DFT results

## polar orthorhombic (Pca21) HfO2 with In on 6.25% of the cation sites and compensating vacancies on 1.56% of the O sites, (001) film at 0% biaxial strain, one quasi-random Hf30In2O63 cell
r2SCAN meta-GGA results
remark: not checked against measurements
cell parameter a: 5.248 angstrom
lattice parameter b: 5.040 angstrom
c-axis lattice parameter: 5.077 angstrom

## Lu2Au2In (space group P4/mbm, no. 127)
r2SCAN meta-GGA results
unit-cell edge length a: 7.798 angstrom
c-axis lattice parameter: 3.637 angstrom